First-principles data

Crystal	System	Method	Remark	Result
amorphous HfO2 on amorphous In3GaZn2O8	model's 20 O atoms bonded to four Hf in the amorphous HfO2 in a stack	PBEsol on HSE06 geometries	atoms' shifts narrowly missed their lab check; one small model of the interface	mean initial-state O 1s binding-energy shift (relative to the mean line inside the amorphous HfO2) 0.19 eV; lowest initial-state O 1s binding-energy shift (relative to the mean line inside the amorphous HfO2) -0.24 eV; highest initial-state O 1s binding-energy shift (relative to the mean line inside the amorphous HfO2) 0.66 eV
a-InGaO (In:Ga = 1:1)	12 non-hydroxyl O atoms (those within 4 Å of the defect) at interstitial H (charge +1; as a hydroxyl; nearest metals Ga at 2.4 Å, Ga at 2.7 Å, In at 2.8 Å, In at 2.8 Å and In at 2.8 Å)	DFT (r2SCAN)	not checked against measurements; a learned potential made the glass; without the cell's charged background, about 0.2 eV higher per unit of positive charge	mean initial-state O 1s binding-energy shift (relative to the same atoms without the defect) 0.19 eV
amorphous In-Ga-Zn oxide (In:Ga:Zn = 3:2:1)	17 non-hydroxyl O atoms (those within 4 Å of the defect) at an O vacancy holding two H (charge +2; as one H on metal and a hydroxyl; the missing O was bonded to 1 In, 1 Ga and 1 Zn; nearest metals Zn at 1.9 Å, Ga at 1.9 Å, In at 2.3 Å, Ga at 3.3 Å and In at 3.7 Å)	DFT (r2SCAN)	not checked against measurements; a learned potential made the glass; without the cell's charged background, about 0.2 eV higher per unit of positive charge	mean initial-state O 1s binding-energy shift (relative to the same atoms without the defect) 0.20 eV
non-crystalline In–Ga–Zn oxide with [In]:[Ga]:[Zn] = 1:3:2	11 O atoms (those within 4 Å of the defect) at interstitial H (charge -1; as H on metal; nearest metals Ga at 1.8 Å, In at 2.1 Å, Ga at 2.5 Å, Zn at 2.6 Å and Ga at 2.6 Å)	DFT (r2SCAN)	not checked against measurements; a learned potential made the glass; usually not the lowest form at this charge; without the cell's charged background, about 0.2 eV higher per unit of positive charge	mean initial-state O 1s binding-energy shift (relative to the same atoms without the defect) -0.27 eV
a-InZnO (In:Zn = 1:1)	13 non-hydroxyl O atoms (those within 4 Å of the defect) at interstitial H (charge +1; as a hydroxyl; nearest metals In at 2.6 Å, In at 2.7 Å, In at 2.8 Å, Zn at 3.0 Å and In at 3.1 Å)	DFT (r2SCAN)	not checked against measurements; a learned potential made the glass; without the cell's charged background, about 0.2 eV higher per unit of positive charge	mean initial-state O 1s binding-energy shift (relative to the same atoms without the defect) 0.12 eV
amorphous In-Ga-Zn oxide (In:Ga:Zn = 2:3:1)	16 O atoms (those within 4 Å of the defect) at an O vacancy with one H 2.0 Å away (charge -1; as H on metal; the missing O was bonded to 1 In and 2 Ga; the metals nearest to the vacant site are In at 1.5 Å, Ga at 2.0 Å, Ga at 2.6 Å, Zn at 3.3 Å and Ga at 3.4 Å)	DFT (r2SCAN)	not checked against measurements; a learned potential made the glass; it may ionize in a larger cell; metals trap two of the electrons, and in HSE06 such forms are almost never as stable as charge +1; without the cell's charged background, about 0.2 eV higher per unit of positive charge	mean initial-state O 1s binding-energy shift (relative to the same atoms without the defect) -0.05 eV
amorphous In-Zn oxide (In:Zn = 1:2)	12 O atoms (those within 4 Å of the defect) at an O vacancy holding one H (charge +1; as H on metal; the missing O was bonded to 4 Zn; nearest metals Zn at 1.9 Å, Zn at 1.9 Å, Zn at 2.0 Å, Zn at 2.5 Å and Zn at 3.5 Å)	DFT (r2SCAN)	not checked against measurements; a learned potential made the glass; without the cell's charged background, about 0.2 eV higher per unit of positive charge	mean initial-state O 1s binding-energy shift (relative to the same atoms without the defect) 0.09 eV
a-GaZnO (Ga:Zn = 1:1)	12 non-hydroxyl O atoms (those within 4 Å of the defect) at interstitial H (charge +1; as a hydroxyl; nearest metals Ga at 2.4 Å, Zn at 2.6 Å, Ga at 2.7 Å, Zn at 2.9 Å and Ga at 3.1 Å)	DFT (r2SCAN)	not checked against measurements; a learned potential made the glass; without the cell's charged background, about 0.2 eV higher per unit of positive charge	mean initial-state O 1s binding-energy shift (relative to the same atoms without the defect) 0.07 eV
InGaZnO4 (amorphous, low density, 4.75 g/cm³)	10 non-hydroxyl O atoms (those within 4 Å of the defect) at interstitial H (charge -1; as a hydroxyl; nearest metals Zn at 2.6 Å, Zn at 2.7 Å, In at 3.0 Å, Ga at 3.5 Å and In at 3.8 Å)	DFT (r2SCAN)	not checked against measurements; a learned potential made the glass; the structure isn't a minimum in HSE06; metals trap two of the electrons, and in HSE06 such forms are almost never as stable as charge +1; includes a lasting rearrangement of the glass; without the cell's charged background, about 0.2 eV higher per unit of positive charge	mean initial-state O 1s binding-energy shift (relative to the same atoms without the defect) 0.05 eV
non-crystalline In–Ga–Zn oxide with [In]:[Ga]:[Zn] = 5:1:3	20 O atoms (those within 4 Å of the defect) at an O vacancy with one H 3.7 Å away (charge +1; as H on metal; the missing O was bonded to 3 In and 1 Zn; the metals nearest to the vacant site are Zn at 1.6 Å, In at 2.1 Å, In at 2.6 Å, Zn at 3.0 Å and In at 3.0 Å)	DFT (r2SCAN)	not checked against measurements; a learned potential made the glass; without the cell's charged background, about 0.2 eV higher per unit of positive charge	mean initial-state O 1s binding-energy shift (relative to the same atoms without the defect) 0.03 eV
a-GaZnO (Ga:Zn = 1:5)	10 O atoms (those within 4 Å of the defect) at an O vacancy holding one H (charge -1; as H on metal; the missing O was bonded to 2 Ga and 1 Zn; nearest metals Ga at 1.6 Å, Zn at 2.0 Å, Ga at 2.9 Å, Zn at 3.0 Å and Zn at 3.3 Å)	DFT (r2SCAN)	not checked against measurements; a learned potential made the glass; metals trap two of the electrons, and in HSE06 such forms are almost never as stable as charge +1; without the cell's charged background, about 0.2 eV higher per unit of positive charge	mean initial-state O 1s binding-energy shift (relative to the same atoms without the defect) -0.04 eV
non-crystalline In–Ga–Zn oxide with [In]:[Ga]:[Zn] = 2:1:1	13 O atoms (those within 4 Å of the defect) at an O vacancy (charge +2; the missing O was bonded to 1 In and 2 Ga; nearest metals Ga at 1.7 Å, Ga at 2.2 Å, In at 2.3 Å, Zn at 3.1 Å and In at 3.3 Å)	DFT (r2SCAN)	not checked against measurements; a learned potential made the glass; includes a lasting rearrangement of the glass; without the cell's charged background, about 0.2 eV higher per unit of positive charge	mean initial-state O 1s binding-energy shift (relative to the same atoms without the defect) 0.24 eV
amorphous In-Ga oxide (In:Ga = 1:5)	20 O atoms (those within 4 Å of the defect) at an O vacancy holding two H (charge 0; as two H on metals; the missing O was bonded to 1 In and 2 Ga; nearest metals Ga at 2.0 Å, In at 2.0 Å, Ga at 2.4 Å, Ga at 3.0 Å and Ga at 3.2 Å)	DFT (r2SCAN)	not checked against measurements; a learned potential made the glass	mean initial-state O 1s binding-energy shift (relative to the same atoms without the defect) 0.05 eV
non-crystalline In–Ga–Zn oxide with [In]:[Ga]:[Zn] = 1:3:6	11 non-hydroxyl O atoms (those within 4 Å of the defect) at interstitial H (charge -1; as a hydroxyl; nearest metals Zn at 2.5 Å, Ga at 2.5 Å, Zn at 2.5 Å, Ga at 2.7 Å and Zn at 3.0 Å)	DFT (r2SCAN)	not checked against measurements; a learned potential made the glass; metals trap two of the electrons, and in HSE06 such forms are almost never as stable as charge +1; includes a lasting rearrangement of the glass; without the cell's charged background, about 0.2 eV higher per unit of positive charge	mean initial-state O 1s binding-energy shift (relative to the same atoms without the defect) -0.04 eV
amorphous In-Ga oxide (In:Ga = 2:1)	14 O atoms (those within 4 Å of the defect) at an O vacancy holding one H (charge +1; as H on metal; the missing O was bonded to 4 In; nearest metals In at 2.2 Å, In at 2.2 Å, In at 2.4 Å, In at 2.6 Å and In at 3.6 Å)	DFT (r2SCAN)	not checked against measurements; a learned potential made the glass; without the cell's charged background, about 0.2 eV higher per unit of positive charge	mean initial-state O 1s binding-energy shift (relative to the same atoms without the defect) 0.15 eV